ZnInGaO4 (R3m), As on In's site, ordered model, neutral, averaged over directions by PBEsol (partly with r2SCAN force constants) + T-matrix and Boltzmann transport (remark: the same calculation in r2SCAN missed its lab check; the real, disordered material conducts heat much less well) => lattice thermal conductivity at 300 K for a defect concentration of 1 × 10¹⁷ cm⁻³ 23.2 W/(m·K), phonon thermal conductivity at 300 K and a defect density of 1 × 10¹⁸ cm⁻³ 23.1 W/(m·K), lattice thermal conductivity at 300 K for a defect concentration of 1 × 10¹⁹ cm⁻³ 22.5 W/(m·K), κph (T = 300 K, N_def = 1 × 10²⁰ cm⁻³) 19.2 W/(m·K), κ_lat(300 K) at a defect concentration of 1×10²¹ cm⁻³ 12.4 W/(m·K)
pair of neutral Nb and Ag atoms in vacuum, lowest-lying state found, rV(r)/(Z_1Z_2) in atomic units by scalar-relativistic r2SCAN (remark: not checked against measurements) => screening function at an interatomic distance of 1.3 Å 0.00248, screening function at an interatomic distance of 1.4 Å 0.00174, screening function at an interatomic distance of 1.5 Å 0.00120, screening function at an interatomic distance of 1.6 Å 0.000823, screening function at an interatomic distance of 1.8 Å 0.000352, screening function at an interatomic distance of 2 Å 0.000101